Calculated properties

ordered InTe$_{0.5}$S$_{0.5}$, P substituting for S in a sheet, 1 in 9 / r2SCAN+rVV10 (remark: doubtful) / E$_{vac}$ − E$_{CBM}$ 5.56 eV
Sr$_{6}$IrPt [#163], neutral antisite Pt on the Ir sublattice, 32-atom cell, from the pure elements / MACE-MPA-0 (machine-learned potential) / defect formation enthalpy ΔH$_{f}$ -1.50 eV
HfAuAg [#107], neutral Hf-site vacancy, 27-atom cell / DFT (PBEsol) / DOS within ~0.4 eV of E$_{F}$ 0.396 states/eV per atom
ZrNbSb [#62], neutral Sb-site vacancy, 24-atom cell, from the pure elements / optB88-vdW (remark: doubtful: it includes the strain energy of another functional's geometry) / defect formation enthalpy ΔH$_{f}$ 3.53 eV